strontium pyroniobate (Sr₂Nb₂O₇) in #12 by r2SCAN => shear modulus 21.9 GPa, Young's modulus 60.2 GPa, Poisson ratio 0.38, density 4.00 g/cm³, hydrostatic bulk modulus 80.1 GPa, universal anisotropy index 2.1; vs experiment: Sr2Nb2O7 (Cmc21): density = 5.1 g/cm³ (X-ray density)
Mn₃CrSe₆ in #148 by r2SCAN => shear modulus 26.3 GPa, Young's modulus 67.3 GPa, Poisson ratio 0.28, density 5.44 g/cm³, hydrostatic bulk modulus 50.4 GPa, universal anisotropy index 0.18
BaLaMg2Ni in P4/mmm by r2SCAN => shear modulus 22.0 GPa, Young's modulus 54.5 GPa, Poisson ratio 0.24, density 4.35 g/cm³, hydrostatic bulk modulus 34.1 GPa, universal anisotropy index 1.0
BaMgCoGa₂ in #123 by r2SCAN => shear modulus 41.9 GPa, Young's modulus 102 GPa, Poisson ratio 0.21, density 5.50 g/cm³, hydrostatic bulk modulus 58.9 GPa, universal anisotropy index 1.2
NaLiTe in #62 by r2SCAN+rVV10 => shear modulus 17.4 GPa, Young's modulus 43.0 GPa, Poisson ratio 0.23, density 3.62 g/cm³, hydrostatic bulk modulus 26.6 GPa, universal anisotropy index 0.16
ZnFeIrO₆ in #163 by r2SCAN+U => shear modulus 57.0 GPa, Young's modulus 150 GPa, Poisson ratio 0.32, density 7.11 g/cm³, hydrostatic bulk modulus 131 GPa, universal anisotropy index 0.52
BaIn in #139 by r2SCAN => shear modulus 13.7 GPa, Young's modulus 35.0 GPa, Poisson ratio 0.28, density 5.58 g/cm³, hydrostatic bulk modulus 25.9 GPa, universal anisotropy index 0.20
NbNi₄Al₃ in #166 by r2SCAN => shear modulus 65.5 GPa, Young's modulus 176 GPa, Poisson ratio 0.34, density 6.77 g/cm³, hydrostatic bulk modulus 184 GPa, universal anisotropy index 1.6
MoPd₅Au₂ in #139 by r2SCAN => shear modulus 62.9 GPa, Young's modulus 169 GPa, Poisson ratio 0.35, density 13.6 g/cm³, hydrostatic bulk modulus 186 GPa, universal anisotropy index 0.41
Y2MgRh3 in P-3m1 by r2SCAN => shear modulus 47.5 GPa, Young's modulus 126 GPa, Poisson ratio 0.32, density 7.74 g/cm³, hydrostatic bulk modulus 118 GPa, universal anisotropy index 0.01
YBiRu₂O₇ in #74 by r2SCAN => shear modulus 87.7 GPa, Young's modulus 228 GPa, Poisson ratio 0.30, density 7.56 g/cm³, hydrostatic bulk modulus 188 GPa, universal anisotropy index 0.02
YRh₂P in #63 by r2SCAN => shear modulus 67.8 GPa, Young's modulus 179 GPa, Poisson ratio 0.32, density 7.96 g/cm³, hydrostatic bulk modulus 165 GPa, universal anisotropy index 0.44